gas-phase dissociation CrO2HEt → CrO2H + C2H5 / PBE0-D3(BJ)//ωB97X-D3(BJ) (remark: not checked against measurements; the double hybrid and the other functionals disagree) / bond strength (BDE, 0 K): 2.26 eV
Ir$_{20}$Si$_{80}$ (amorphous), quenched from the melt / PBEsol (remark: not fully relaxed; a learned potential made the glass) / typical Ir–Ir nearest-neighbor distance: 3.11 Å / Ir-to-closest-Si separation (typ.): 2.37 Å / typical Si–Si nearest-neighbor distance: 2.37 Å
aqueous cleavage of the Si-H bond of SiH(SiH3)2-H (a cluster model of silicon) by HF with H3O⁺, microsolvated by 3 additional H2O, c(preassociated etchant) = 1 mol/L, direct path without an adduct / ωB97M-V/SMD//B3LYP-D4 (remark: this method missed its lab check) / ΔG of the reactant complex vs. separated reactants (25 °C): 31.6 kJ mol⁻¹ / activation free energy ΔG‡ for Si–H scission with Si–F bond formation and 3 H transfers at 25 °C (referenced to infinitely separated reactants): 101.6 kJ mol⁻¹ / Gibbs free energy of the product complex relative to the separated reactants at 25 °C: -28.7 kJ mol⁻¹
the aqueous cleavage of the Mo-O bond of MoO2(OH)-OMoO2OH (a cluster model of MoO3) by water (helped by NH3), 3 further explicit waters, etchant at 1 mol/L, hydrolysis / ωB97M-V/C-PCM//B3LYP-D4 (remark: this method missed its lab check; the metal has fewer neighbors than in many solids, so may react far more easily than its film; the metal may hold too few waters; ωB97M-V's barriers on metals are below measured ones; forms with a further bridge, which can be much lower, were left out) / Gibbs free energy barrier at 25 °C (largest rise from the reactants or any preceding minimum): 29.1 kJ mol⁻¹ / base-10 logarithm of the per-bond Eyring rate in s⁻¹ at 25 °C and an etchant concentration of 1 mol L⁻¹: 7.7